DFT (PBEsol) gives a germanium substitutional on ruthenium in Ru₂B₃ in P6₃/mmc (on 1 of 16 sublattice sites) a density of states within about 0.4 eV of the Fermi level of 0.265 states/eV per atom.

DFT (PBEsol) predicts that Ca2PdAl3 in P63/mmc has a bulk modulus of 73 GPa.

HISS predicts that a neutral Si-on-Ge antisite (site 1 of 3) in SnSi7C2Ge6 in Imm2 (32-atom cell) has a density of states within about 0.4 eV of the Fermi level of 0.089 states/eV per atom.

rVV10 predicts that a sheet of Sb2STe2 in P2/m (3 layers) has an ionization energy of 5.1 eV.

rev-vdW-DF2 gives In₂SeS in P-6m2 an energy of formation of -0.5 eV/atom.

r2SCAN+SOC gives a neutral vacant scandium site in ScRu₂Ga₂ in P4/mbm (30-atom host supercell, chemical potentials taken from the elemental phases) (remark: doubtful: it includes the strain energy of another functional's geometry) a defect formation energy of 0.5 eV.

DFT (r2SCAN) predicts that the SnPtGe (110) surface in F-43m (t_film = 6.6 Å) has a surface energy of 0.7 J/m2.

PET-OMAD-S (machine-learned potential) gives Au₅Cu₂ in C2/c (remark: without LO-TO splitting) a top optical phonon of 174 cm-1.